{"formula": "FeSi-type RuGe(0 0 1) surface", "case": "7.2 Å thick layer", "xc": "PBEsol", "mean distance to the closest neighbouring atom [Å]": 2.464, "distance between the top and bottom atomic planes of the slab [Å]": 5.688, "shortest interatomic contact [Å]": 2.454}
{"formula": "SnSTe", "sg": "P3m1, No. 156", "case": "nitrogen substitutional on sulfur (NS) (site 1 of 2), sublattice concentration 1/8", "xc": "MACE-MPA-0 (machine-learned potential)", "remark": "doubtful: it includes the strain energy of another functional's geometry", "substitutional energy [eV]": 2.77}
{"formula": "B1 KCl(1 1 0) surface", "case": "8.8 Å thick layer", "xc": "HSE06@PBE", "computed lowest direct bandgap [eV]": 5.615, "expt.": "bulk KCl (Fm-3m): band gap 8.69 eV"}
{"formula": "MgS", "sg": "P63mc", "case": "neutral Mg vacancy (site 3 of 4), 64-atom cell", "xc": "r2SCAN", "average outward movement of the atoms coordinating the defect site [Å]": 0.220, "largest displacement magnitude among host-lattice atoms [Å]": 0.323}